Compound	Symmetry	Functional	Surface energy σ [J m-2]
MgCu2GeSe4(010) surface	Pmn2_1	r²SCAN+rVV10	0.34